Simulation summary

Compound & Space group & Case & Method & Remark & log₁₀ K$_{pair}$ at 100 °C (dilute-limit equilibrium ratio of pair concentration to the product of isolated-solute concentrations, all per host atom) & log₁₀ K$_{pair}$ at 400 °C (dilute-limit equilibrium ratio of pair concentration to the product of isolated-solute concentrations, all per host atom) \\
\hline
Cu & No. 225 & F-S complex formed by replacing two Cu atoms with one F and one S, supercell with 108 lattice sites & RPBE on rescaled r2SCAN geometries & not checked against measurements; the two sharing one site, which wasn't tried, may be lower; only an order of magnitude, with no vibrational entropy & 5.2 & 2.9 \\